When amorphous In57Hf24Zn12Ga7 oxide is calculated with r2SCAN+rVV10 (remark: a learned potential made the glass), the density is 7.428 g/cm³, the Young's modulus is 118.128 GPa, the mean coordination of the cations is 5.603, the mean bond length is 2.116 Å and the formation energy is -2.304 eV/atom.
When amorphous Ge23Sb11Ag10Te56 is calculated with r2SCAN+rVV10 (remark: a learned potential made the glass), the density is 5.94 g/cm³.
We ran r2SCAN on amorphous AlZnCaOx (Al:Zn:Ca = 64:29:7) (remark: a learned potential made the glass) and found that its static dielectric constant is 10.044.
We ran r2SCAN+rVV10 on amorphous Si-O-N (N/(N+O) = 0.78) (remark: a learned potential made the glass) and found that its harmonic heat capacity (500 K) is 0.957 J/(g K) and its harmonic heat capacity (600 K) is 1.03 J/(g K).